Simulation summary

compound  case  functional  remark  result
Si28B6P4O75 glass (a borophosphosilicate with Si, B and P in the atomic proportions 14:3:2)  one HF molecule, at one cell's bottleneck, in a ring of 7 Si, 1 B, 3 P and 11 O atoms, centred 2.33 Å from the nearest atom of the undisturbed glass, closest contact H to O 1.65 Å  PBE0-D3(BJ) on r²SCAN+rVV10 geometries  not checked against measurements; the glass is a bond-switching model; for the intact gas, which may also react with the glass  barrier to permeation (highest point of the easiest path through the glass, relative to the free gas) -0.08 eV; barrier to diffusion (highest point of the easiest path through the glass, relative to the lowest site) 0.70 eV
amorphous Na2Si2O5 network  one H2 molecule, at one cell's bottleneck, in a ring of 2 Na, 3 Si and 5 O atoms, centred 2 Å from the nearest atom of the undisturbed glass, closest contact H to O 2.15 Å  r²SCAN+rVV10  not checked against measurements; a learned potential made the glass; a lower path may be missing  barrier to permeation (highest point of the easiest path through the glass, relative to the free gas) 0.77 eV; barrier to diffusion (highest point of the easiest path through the glass, relative to the lowest site) 0.95 eV; zero-point correction to the barrier to permeation 0.17 eV
amorphous Ga2O3 network  one Ar atom, at one cell's bottleneck, in a ring of 5 Ga and 5 O atoms, centred 1.67 Å from the nearest atom of the undisturbed glass, closest contact Ar to O 2.36 Å  rev-vdW-DF2 on r²SCAN+rVV10 geometries  not checked against measurements; a learned potential made the glass; bonds of the glass change; a lower path may be missing; the top is approximate, as no saddle converged  barrier to permeation (highest point of the easiest path through the glass, relative to the free gas) 4.95 eV; barrier to diffusion (highest point of the easiest path through the glass, relative to the lowest site) 4.57 eV
amorphous GeO2  one H2 molecule  PBE0-D3(BJ) on r²SCAN+rVV10 geometries  not checked against measurements; a learned potential made the glass; in some cells one of the path's saddles is unconfirmed, so the barrier may be too low, or the top is approximate, as no saddle converged  barrier to permeation (highest point of the easiest path through the glass, relative to the free gas, median over 5 cells) 0.20 eV; barrier to diffusion (highest point of the easiest path through the glass, relative to the lowest site, median over 5 cells) 0.36 eV
amorphous LaAlO3  one H2 molecule, at one cell's bottleneck, in a ring of 2 Al, 4 La and 6 O atoms, centred 1.61 Å from the nearest atom of the undisturbed glass, closest contact H to O 1.61 Å  rev-vdW-DF2 on r²SCAN+rVV10 geometries  not checked against measurements; a learned potential made the glass; bonds of the glass change; for the intact gas, which may also react with the glass  barrier to permeation (highest point of the easiest path through the glass, relative to the free gas) 1.50 eV; barrier to diffusion (highest point of the easiest path through the glass, relative to the lowest site) 1.47 eV
glassy SiO_x at x = 1.75 (Si40O70 structural model)  one HF molecule  rev-vdW-DF2 on r²SCAN+rVV10 geometries  not checked against measurements; the glass is a bond-switching model; in some cells one of the path's saddles is unconfirmed, so the barrier may be too low  barrier to permeation (highest point of the easiest path through the glass, relative to the free gas, median over 5 cells) 0.26 eV; barrier to diffusion (highest point of the easiest path through the glass, relative to the lowest site, median over 5 cells) 0.66 eV
amorphous phosphosilicate with a 1:8 phosphorus-to-silicon atom ratio (represented by Si32P4O74)  one Kr atom, at one cell's bottleneck, in a ring of 9 Si, 1 P and 10 O atoms, centred 1.37 Å from the nearest atom of the undisturbed glass, closest contact Kr to O 2.73 Å  r²SCAN on r²SCAN+rVV10 geometries  not checked against measurements; the glass is a bond-switching model  barrier to permeation (highest point of the easiest path through the glass, relative to the free gas) 1.82 eV; barrier to diffusion (highest point of the easiest path through the glass, relative to the lowest site) 1.87 eV
amorphous SnO2 network  one H2 molecule, at one cell's bottleneck, in a ring of 5 Sn and 5 O atoms, centred 1.66 Å from the nearest atom of the undisturbed glass, closest contact H to O 1.70 Å  r²SCAN on r²SCAN+rVV10 geometries  not checked against measurements; a learned potential made the glass; for the intact gas, which may also react with the glass  barrier to permeation (highest point of the easiest path through the glass, relative to the free gas) 1.51 eV; barrier to diffusion (highest point of the easiest path through the glass, relative to the lowest site) 1.29 eV